Calculated properties

## C on Ga's site with added H near the interface of Al2O3 on GaN(0001), 3.3 Å inside GaN from interface 1, Al2O3/GaN on the (0001) Ga face
HSE results
remark: one site in one model; the passivant doesn't stay bonded at the defect; not checked against measurements
energy change upon passivation, with atoms supplied by or released as H2 molecules and the Fermi energy at the center of the GaN bandgap (negative when exothermic): -0.99 eV

## CH3CH2O adsorbed on (110)-oriented Mo precovered with ethylbenzene at 1.7 × 10¹⁴ molecules/cm², 1.75 nm² cell, PhEt: ethylbenzene
rev-vdW-DF2 results
remark: the search may have missed a lower arrangement of the layer
total net Bader charge summed over the adsorbate atoms: -0.66 e
ΔWF on adsorption: -0.13 eV
highest harmonic wavenumber of the adsorbate: 3004 cm-1

## IGZO (P2/m), pair made of Sn at the In position and W at the In position (Sn(In)–W(In)), ordered cation arrangement, In site with 6 O at 2.19 Å average plus In site with 6 O at 2.19 Å average, magnetization 1 μB in charge state +3, 2 μB in charge state +2, metastable geometry in charge state +3
r²SCAN results
remark: the pair isn't bound at some charges; such barriers missed their lab check, and real ones can be far lower
classical barrier for hole capture at charge state +2 (configuration-coordinate diagram): 0.10 eV

## amorphous SiO2 with 4.1 OH per nm², band of the Si-O stretch of OH bonded to Si (mixed with the motion of the slab's own bonds; one mode per cell) at the reacting site after the step O-H* + (O)2Hf(C5H5)(NMe2)* → (O)3Hf(C5H5)* + HNMe2 (earlier: HfCp(NMe2)3 binds at O-H and loses NMe2 as HNMe2, then the grafted group loses NMe2 as HNMe2 to another O-H), 1.5 nm² cell
r2SCAN+rVV10 results
remark: such values missed their lab check in r2SCAN+rVV10; one small patch, and a learned potential made the glass; the product may have lower forms
harmonic vibrational frequency: 980 cm-1
harmonic frequency of the deuterated isotopologue (D replacing H): 952 cm-1

## the product complex of the gas-phase ligand exchange WOF4 + TiCl4 → WOClF3 + TiCl3F, singlet
r2SCAN-D4//ωB97X-D3(BJ) results
remark: not checked against measurements
relative enthalpy ΔH at 298 K (isolated reactants taken as zero): -36.0 kJ/mol

## aluminum nitride, pair made of Mg at the Al position and a H interstitial (Mg(Al)–H(i)), charge 0, Cs symmetry, local vibrational mode: the 2nd highest of 3, a bend or wag of H across its bond to N
RPBE at r2SCAN's lattice results
harmonic frequency: 994 cm-1

## silicon, pair made of a substitutional Au impurity and a substitutional Sb impurity (Au(Si)–Sb(Si)), charge -1, spin 1/2, about Cs symmetry, nucleus: Au with 3 Si at 2.35 to 2.37 Å and 1 Sb at 2.64 Å, part of the defect and with the most spin
PBEsol on HSE06 geometries results
remark: transition-metal guests' couplings missed their lab check; the orbital term is left out, and may be large
¹⁹⁷Au isotropic hyperfine coupling constant: -14.7 MHz
¹⁹⁷Au anisotropic hyperfine coupling b (A∥ = a + 2b): 15.7 MHz

## amorphous indium zinc oxide with an atomic In:Zn ratio of 5:1, In atom (bonded to 5 O; 3.49 Å from the defect) at an O vacancy with one H 2.8 Å away (charge -1; as H on metal; the missing O was bonded to 2 In and 1 Zn; the metals nearest to the vacant site are In at 1.8 Å, Zn at 1.9 Å, In at 2.5 Å, Zn at 2.7 Å and In at 3.6 Å)
HSE06 on r2SCAN geometries results
remark: such values missed their lab check, which had only other elements; a learned potential made the glass; it may ionize in a larger cell; metals trap two of the electrons, and in HSE06 such forms are almost never as stable as charge +1
¹¹⁵In quadrupolar coupling constant C_Q: -137 MHz

## amorphous indium gallium oxide with an atomic In:Ga ratio of 2:1, In atom (bonded to 6 O; 2.75 Å from the defect) at interstitial H (charge +1; as a hydroxyl; nearest metals In at 2.6 Å, In at 2.6 Å, In at 2.8 Å, Ga at 2.8 Å and Ga at 3.0 Å)
r²SCAN results
remark: not checked against measurements; a learned potential made the glass; without the cell's charged background, about 0.2 eV higher per unit of positive charge; with the core hole its sign may differ
initial-state In 1s core-level binding energy shift relative to the In average in the defect-free film: -0.12 eV
initial-state In 1s core-level binding energy shift relative to the same atom in the defect-free structure: 0.09 eV

## (001)-oriented polar orthorhombic Hf0.5Zr0.5O2 film (space group Pca2_1) between two short-circuited RuAl(110) electrodes, 8 cation planes thick, ordered alloy, CsCl-type RuAl strained to fit the film, abrupt single-domain model, polarization counted from cubic fluorite, with 1/2 O added and 1/2 H added for each outermost cation at its top interface, at the bottom electrode
spin-polarized r2SCAN+rVV10 on geometries relaxed without spin results
remark: the same calculation in r2SCAN+rVV10 missed its lab check; includes any change in the interface's bonding
Φn(P away from electrode) − Φn(P toward electrode): -0.09 eV

## Al(N(CH3)2)Cl2 adsorbed on Al/Cu-terminated η2-CuAl(001) (axes b < c < a)
rev-vdW-DF2 results
remark: this method missed its lab check on binding energies
ΔG of adsorption at 200 °C and a pressure of 10 Pa, harmonic adsorbate model: -1.21 eV
ΔG of adsorption at 300 °C and a pressure of 10 Pa, harmonic adsorbate model: -0.93 eV
ΔG of adsorption at 400 °C and a pressure of 10 Pa, harmonic adsorbate model: -0.64 eV

## amorphous indium zinc oxide with an atomic In:Zn ratio of 1:3, O atom (neighbours Zn at 1.88 Å (which has 4 O), Zn at 1.94 Å (4 O), Zn at 1.97 Å (4 O), Zn at 1.99 Å (4 O)), quenched structure 6, no defects, broadening of 1 eV, energy axis shifted so the ZnO peak matches experiment
r2SCAN with a full core hole results
remark: such values missed their lab check; a learned potential made the glass
oxygen K-edge XAS onset (0.25 Mb cross-section threshold): 532.38 eV
O K-edge absorption centroid position in the 528–548 eV window: 538.61 eV
oxygen K-edge absorption peak energy (1st of 3 peaks): 533.9 eV
energy of the 2nd of 3 maxima in the oxygen K-edge X-ray absorption spectrum: 536.3 eV
energy position of peak 3 of 3 in the O K-edge absorption spectrum: 544.6 eV

## reaction Si2Cl6* → 2 SiCl3* on Si-terminated NiSi2(111) precovered with 15.6 Ni per nm², periodic surface cell of 1.15 square nanometres
harmonic transition-state theory on RPBE//rev-vdW-DF2 results
remark: only an estimate, as no saddle converged; further bonds break past the saddle; the reactant is unbound in this method, so this means little
log10(kf/s⁻¹) at 200 °C: 13.0
log10(kf/s⁻¹) at 300 °C: 13.1
log10(kf/s⁻¹) at 400 °C: 13.0

## pseudomorphic Al0.25Ga0.75N on GaN(0001), interstitial H (charge -1; 2.9 Å into the GaN from the interface at the Ga face (0001) of GaN; nearest its centre are H at 0.0 Å, Ga at 1.8 Å and Ga at 1.8 Å) in a stack
PBEsol on HSE06 geometries results
remark: atoms' shifts narrowly missed their lab check; one small model of the interface; the alloy is an ordered stand-in
initial-state ΔBE(Ga 2p) due to the defect (avg. of 3 atoms, 1.8 Å from defect center): -0.65 eV
initial-state ΔBE(N 1s) due to the defect (avg. of 3 atoms, 2.3 Å from defect center): -0.49 eV
initial-state ΔBE(N 1s) due to the defect (avg. of 3 atoms, 2.4 Å from defect center): -0.72 eV
initial-state ΔBE(Ga 2p) due to the defect (avg. of 3 atoms, 2.6 Å from defect center): -0.32 eV
initial-state ΔBE(Ga 2p) due to the defect (avg. of 4 atoms, 3.8 Å from defect center): -0.41 eV

## ordered In0.5Al0.5P (P-4m2), Be at the In position (Be(In))
r²SCAN results
Bader charge of the Be atom in charge state -1: 1.61 e

## Pca2₁ ZrO2 with 12.5% Ce on the cation sites, biaxially strained (-2%) (001) film, single Zr28Ce4O64 SQS, coherent polarization reversal through the tetragonal structure
r²SCAN results
remark: the same calculation in r2SCAN+rVV10 missed its lab check; real films switch at far lower fields
Ec,int from the path's maximum slope, forward direction: 7.3 MV/cm
intrinsic coercive field from the maximum slope of the switching path, backward: 6.6 MV/cm